First-principles data

When vanadium incorporated on the Ti sublattice in rhombohedral BaTiO₃ is calculated with DD-RSH-CAM (remark: less sure for a partly filled d or f shell; the carriers may be the host's own; a charge may not be stable; this method missed its lab check), the trap level Et − Ev (1-/3-) is 3.75 eV and the trap depth Ec − Et (1-/3-) is 1.44 eV.